formula & case & method & remark & length of the shortest oxygen–aluminum bond [Å] & O-Al bond length (max) [Å] & d(O–Si_ads) [Å] \\
\hline
am-Al2O3 with a surface F concentration of 7.2 at./nm² & surface O atom (bonded to 2 Al, and to Si of the adsorbate; 2.1 Å below the adsorbate-free surface's top heavy atom) beside reacted SiF4 (split into F3Si (on Al, F and O) and F (on Al)), adsorbed at an areal density of 0.90/nm² & r2SCAN+rVV10 & one small patch, and a learned potential made the glass; the surface is metastable, as it has a lower form; other products may be lower & 1.82 & 1.99 & 1.66 \\